DFT results

formula, space group, method, result
Mg2IrAg, P4/mmm, r2SCAN, N_5d(EF) of Ir in states/(eV·Ir atom) 0.39; N_4d(EF) of Ag in states/(eV·Ag atom) 0.041
Ca3Ni2PdPt6, "R-3m, no. 166", r2SCAN, N_3d(EF) of Ca in states/(eV·Ca atom) 0.12; N_3d(EF) of Ni in states/(eV·Ni atom) 0.62; N_4d(EF) of Pd in states/(eV·Pd atom) 0.27; N_5d(EF) of Pt in states/(eV·Pt atom) 0.41
cubic TbH2, -, r2SCAN, N_5d(EF) of Tb in states/(eV·Tb atom) 0.59; N_1s(EF) of H in states/(eV·H atom) 0.005
Ca2La2Ir, "P4/mmm, no. 123", r2SCAN, N_3d(EF) of Ca in states/(eV·Ca atom) 0.41; N_5d(EF) of La in states/(eV·La atom) 0.98; N_4f(EF) of La in states/(eV·La atom) 0.072; N_5d(EF) of Ir in states/(eV·Ir atom) 0.12
Y6ZnS5, "C2/m, no. 12", r2SCAN, N_4d(EF) of Y in states/(eV·Y atom) 0.49; N_3d(EF) of Zn in states/(eV·Zn atom) 0.016; N_3p(EF) of S in states/(eV·S atom) 0.067
Cr3Ni12Cu, P4/mmm, r2SCAN, N_3d(EF) of Cr in states/(eV·Cr atom) 1.10; N_3d(EF) of Ni in states/(eV·Ni atom) 0.97; N_3d(EF) of Cu in states/(eV·Cu atom) 0.35
LaTaNbGe2, "I-4m2, no. 119", r2SCAN, N_5d(EF) of La in states/(eV·La atom) 0.52; N_4f(EF) of La in states/(eV·La atom) 0.034; N_5d(EF) of Ta in states/(eV·Ta atom) 0.47; N_4d(EF) of Nb in states/(eV·Nb atom) 0.41; N_4s(EF) of Ge in states/(eV·Ge atom) 0.003; N_4p(EF) of Ge in states/(eV·Ge atom) 0.055
La5Ag4In, P4/mmm, r2SCAN, N_5d(EF) of La in states/(eV·La atom) 1.04; N_4f(EF) of La in states/(eV·La atom) 0.10; N_4d(EF) of Ag in states/(eV·Ag atom) 0.061; N_5s(EF) of In in states/(eV·In atom) 0.045; N_5p(EF) of In in states/(eV·In atom) 0.26
Au2GaBi2, "C2/m, no. 12", r2SCAN, N_5d(EF) of Au in states/(eV·Au atom) 0.10; N_4s(EF) of Ga in states/(eV·Ga atom) 0.11; N_4p(EF) of Ga in states/(eV·Ga atom) 0.28; N_6s(EF) of Bi in states/(eV·Bi atom) 0.025; N_6p(EF) of Bi in states/(eV·Bi atom) 0.55
Pd4AuAl, "Cmmm, no. 65", r2SCAN, N_4d(EF) of Pd in states/(eV·Pd atom) 0.32; N_5d(EF) of Au in states/(eV·Au atom) 0.11; N_3p(EF) of Al in states/(eV·Al atom) 0.19
Y4Mg5Ag, "C2/m, no. 12", r2SCAN, N_4d(EF) of Y in states/(eV·Y atom) 1.27; N_4d(EF) of Ag in states/(eV·Ag atom) 0.065
Sr2FeVO6, "P4/mmm, no. 123", r²SCAN+U, N_4d(EF) of Sr in states/(eV·Sr atom) 0.002; N_3d(EF) of Fe in states/(eV·Fe atom) 0.17; N_3d(EF) of V in states/(eV·V atom) 0.31; N_2p(EF) of O in states/(eV·O atom) 0.089
AgAlSbS4, Imma, r2SCAN, N_4d(EF) of Ag in states/(eV·Ag atom) 0.077; N_3p(EF) of Al in states/(eV·Al atom) 0.006; N_5s(EF) of Sb in states/(eV·Sb atom) 0.48; N_5p(EF) of Sb in states/(eV·Sb atom) 0.032; N_3p(EF) of S in states/(eV·S atom) 0.37
Li4Pt2CdZn, P-4m2, r2SCAN, N_5d(EF) of Pt in states/(eV·Pt atom) 0.14; N_4d(EF) of Cd in states/(eV·Cd atom) 0.007; N_3d(EF) of Zn in states/(eV·Zn atom) 0.007
Ni3Ge, Fm-3m, r2SCAN, N_3d(EF) of Ni in states/(eV·Ni atom) 0.71; N_4s(EF) of Ge in states/(eV·Ge atom) 0.042; N_4p(EF) of Ge in states/(eV·Ge atom) 0.31
Y2Zn5Ge, Cmcm, r2SCAN, N_4d(EF) of Y in states/(eV·Y atom) 0.79; N_3d(EF) of Zn in states/(eV·Zn atom) 0.009; N_4s(EF) of Ge in states/(eV·Ge atom) 0.008; N_4p(EF) of Ge in states/(eV·Ge atom) 0.13